TaRu4CN4 (P3m1), on the lattice of TaMo4CN4
functional: r2SCAN
DOS within ~0.2 eV of E_F: 0.770 states/eV per atom

NbW5Ta2 (I4/mmm), on the lattice of NbW5Mo2
functional: r2SCAN
DOS within ~0.2 eV of E_F: 0.447 states/eV per atom

HfRu2Ge (Fm-3m, #225)
functional: vdW-DF-C09
DOS within ~0.2 eV of E_F: 0.104 states/eV per atom

Ca2Ni (I4/mcm, #140), on the lattice of Ca2Rh
functional: HISS+SOC
DOS within ~0.2 eV of E_F: 0.437 states/eV per atom